Compound; System; Method; Remark; Energy referenced to the polar Pca21 structure [meV per formula unit]
tetragonal (P42/nmc) HfO2 doped with 3.12 at.% Ce (cation basis); stress-free, one quasi-random Hf31CeO64 cell; LDA; the same calculation in r2SCAN+rVV10 missed its lab check; 59.2
monoclinic (P21/c) HfO2 with uncompensated vacancies on 6.25% of the O sites; stress-free, Hf32O60 cell; LDA; not checked against measurements; -38.9